| compound | space group | functional | hydrostatic bulk modulus [GPa] |
|---|---|---|---|
| Sn$_3$Sc$_4$Y$_2$O$_2$ | I4/mmm, #139 | r2SCAN | 87.2 |